Computed values

1. hydroxylated monoclinic HfO2(-111) slab carrying 2.3 bridging and 2.3 terminal OH groups per square nanometer, band of the antisymmetric Hf-O stretch of O bonded to four Hf (mixed with the symmetric Hf-O stretch of OH bonded to two Hf; Hf-O stretch of O bonded to C and Hf; one mode per cell) at the reacting site after the step O-H* + Hf(OMe)4 → O-Hf(OMe)3* + MeOH, lateral cell size 1.3 nm²: GGA-PBEsol (remark: such values missed their lab check in r2SCAN+rVV10; the product may have lower forms; less sure, as it couples to atoms that were held) harmonic wavenumber 457 cm-1
2. cubic BAs (space group F-43m), vacancy of As next to interstitial H, charge +1, C3v symmetry, local vibrational mode: the 3rd highest of 3 found about its light atoms, mostly of atoms other than the defect's H, in a phonon gap: RPBE at r²SCAN's lattice (remark: its lab check passed, but had no case like this) harmonic wavenumber (64-site cell, one k-point) 489 cm-1
3. 4H-carborundum, Mg–C complex (Mg_Si–C_Si), 4H polytype, charge -2, C1 symmetry, local vibrational mode: the highest of 4, mostly of atoms other than the defect's C, in a phonon gap: r2SCAN meta-GGA (remark: its lab check passed, but had no case like this) harmonic wavenumber 708 cm-1, harmonic wavenumber (¹³C in place of ¹²C at the defect's C) 706 cm-1, harmonic wavenumber (¹³C in place of ¹²C at a C 1.66 Å from the defect's C) 697 cm-1
4. rhombohedral lanthanum aluminium oxide (space group #167), N–Hf complex (N_O–Hf_Al), charge +2, C1 symmetry, local vibrational mode: the only one found about its light atoms: RPBE at r²SCAN's lattice (remark: its lab check passed, but had no case like this) harmonic wavenumber 885 cm-1
5. H-passivated Si(100)-2×1 surface made up of H–Si–Si–H dimers, band of the skeletal bend at CH bonded to two C (the higher in wavenumber of 2 such; one mode per cell) at the reacting site after the step Si-H* + CoCp2 → Si-C5H5* + CoH(C5H5), lateral cell size 1.2 nm²: GGA-PBEsol (remark: the product may have lower forms) harmonic wavenumber 803 cm-1
6. indium monophosphide, Si on the In site, charge +1, Td symmetry, local vibrational mode: the highest of 2 found about its light atoms, 3-fold degenerate: r2SCAN meta-GGA (remark: further local modes may be missing) harmonic wavenumber 412 cm-1, harmonic wavenumber (64-site cell, one k-point) 410 cm-1, harmonic wavenumber (³⁰Si in place of ²⁸Si at the defect's Si) 404 cm-1
7. α-cristobalite SiO2(101) with 4.9 single silanols per nm², band of the Si-O stretch of O bonded to Hf and Si (mixed with the Hf-O stretch of O bonded to Hf and Si; one mode per cell) at the reacting site after the step O-HfBr3* + H2O → O-HfBr2(OH)* + HBr (earlier: HfBr4 binds at O-H and loses Br as HBr), 1.6 nm² cell: rev-vdW-DF2 (remark: such values missed their lab check in r2SCAN+rVV10; the product may have lower forms) harmonic wavenumber 1010 cm-1
8. amorphous InGaZnO4 with 6.9 OH/nm², band of the skeletal bend at N bonded to two C and Si (the highest in wavenumber of 3 such; one mode per cell) at the reacting site before the step O-SiH2(NEt2)* + H2O → O-SiH2(OH)* + HNEt2 (earlier: SiH2(NEt2)2 binds at O-H and loses NEt2 as HNEt2), lateral cell size 1.2 nm²: rev-vdW-DF2 (remark: such values missed their lab check in r2SCAN+rVV10; one small patch, and a learned potential made the glass) harmonic wavenumber 483 cm-1